Simulation summary

- GeTe2O6 (P21/c): DFT-r2SCAN electron effective mass for density of states calculations 4.63 m0, density of states effective mass of holes m_dh 4.25 m0, smallest splitting between the lowest and next conduction bands near the conduction band minimum 0.00 eV, effective electron mass m_n* in the direction of lowest mass 0.78 m0, m*_e along the heaviest axis 6.12 m0, absolute CBM offset between spin channels 0.00 eV
- Sr3SiO5 (tristrontium silicate) (I4/mcm): DFT-r2SCAN electron effective mass for density of states calculations 0.46 m0, density of states effective mass of holes m_dh 8.95 m0, smallest splitting between the lowest and next conduction bands near the conduction band minimum 0.75 eV, effective electron mass m_n* in the direction of lowest mass 0.44 m0, m*_e along the heaviest axis 0.48 m0, absolute CBM offset between spin channels 0.00 eV
- Au7PS6 (P213): DFT-r2SCAN electron effective mass for density of states calculations 5.75 m0, density of states effective mass of holes m_dh 8.36 m0, smallest splitting between the lowest and next conduction bands near the conduction band minimum 0.00 eV, effective electron mass m_n* in the direction of lowest mass 4.10 m0, m*_e along the heaviest axis 4.10 m0, absolute CBM offset between spin channels 0.00 eV
- SnIn2ZnO6 (R3): r2SCAN+rVV10 electron effective mass for density of states calculations 0.21 m0, density of states effective mass of holes m_dh 7.25 m0, smallest splitting between the lowest and next conduction bands near the conduction band minimum 4.06 eV, effective electron mass m_n* in the direction of lowest mass 0.21 m0, m*_e along the heaviest axis 0.21 m0, absolute CBM offset between spin channels 0.00 eV
- SrZnO2 (Pnma): DFT-r2SCAN electron effective mass for density of states calculations 0.34 m0, density of states effective mass of holes m_dh 7.38 m0, smallest splitting between the lowest and next conduction bands near the conduction band minimum 1.27 eV, effective electron mass m_n* in the direction of lowest mass 0.31 m0, m*_e along the heaviest axis 0.39 m0, absolute CBM offset between spin channels 0.00 eV
- β-strontium orthosilicate (P21/c): r2SCAN+rVV10 electron effective mass for density of states calculations 0.45 m0, density of states effective mass of holes m_dh 5.22 m0, smallest splitting between the lowest and next conduction bands near the conduction band minimum 0.87 eV, effective electron mass m_n* in the direction of lowest mass 0.41 m0, m*_e along the heaviest axis 0.50 m0, absolute CBM offset between spin channels 0.00 eV
- ZnBa2O3 (C2/c): DFT-r2SCAN electron effective mass for density of states calculations 0.39 m0, density of states effective mass of holes m_dh 6.86 m0, smallest splitting between the lowest and next conduction bands near the conduction band minimum 0.50 eV, effective electron mass m_n* in the direction of lowest mass 0.35 m0, m*_e along the heaviest axis 0.44 m0, absolute CBM offset between spin channels 0.00 eV
- C2N2 (cyanogen) (Pbca): r2SCAN+rVV10 electron effective mass for density of states calculations 2.36 m0, density of states effective mass of holes m_dh 4.17 m0, smallest splitting between the lowest and next conduction bands near the conduction band minimum 0.11 eV, effective electron mass m_n* in the direction of lowest mass 1.55 m0, m*_e along the heaviest axis 3.63 m0, absolute CBM offset between spin channels 0.00 eV